Calculated properties

Crystal	Space group	Case	Functional	Calculated smallest direct gap [eV]	measured
indium gallium arsenide InGa2As3	C2/m	using the InGa2P3 cell parameters	HISS	1.181	-
Ba2LuO3Br	P4/nmm	-	GAM	3.624	-
ZrO2	P42/nmc	+2% uniaxial strain along [100]	WC	4.009	ZrO2 (tetragonal, P42/nmc): smallest direct gap = 5.87 eV (film, nanostructure, 5 nm layers in Al2O3 nanolaminate, Al2O3 absorption subtracted, optical transmission and reflection)
Be2Sn2P3As	C2	+2.4% biaxial strain in the (001) plane, other dimensions held	r²SCAN	1.288	-